DFT results

compound & case & method & result \\
\hline
the gas-phase protolysis SiH2(CH3)(N(CH3)2) + H2 → SiH3N(CH3)2 + CH4 & - & ωB97X-D3(BJ) & length of the newly formed Si–H bond in the first product 1.49 angstrom; Si–H Mayer bond order in the first product (new bond) 0.95; Hirshfeld partial charge on the Si atom of the first product 0.34 e; r(H–C) for the bond formed in the second product 1.10 angstrom; Mayer bond order of the new H-C bond in the second product 1.00 \\
transition state of the gas-phase protolysis SiH2(N(CH3)2)(OCH3) + CH3OH → SiH(N(CH3)2)(OCH3)2 + H2 & singlet path & ωB97X-D3(BJ) & length of the breaking Si–H bond 1.79 angstrom; Mayer bond order of the breaking Si–H bond 0.48; length of the breaking H–O bond 1.14 angstrom; Mayer bond order of the breaking H–O bond 0.51; length of the forming Si–O bond 1.85 angstrom; BO_Mayer(Si–O) of the forming bond 0.64 \\
the first transition state in the aqueous cleavage of the Si-H bond of SiH(NH2)2-H (a cluster model of hydrogen-rich nitride or polysilazane) by water & 3 further explicit waters, in pure water, associative path; at this point: Si-O forms and H transfer & B3LYP-D4/C-PCM & Si(central)–H(leaving) bond length 1.479 angstrom; unsigned wavenumber of the imaginary mode 278 cm-1; length of the forming Si–O bond 2.273 angstrom; angle between the forming bond and the leaving-group bond 81 deg \\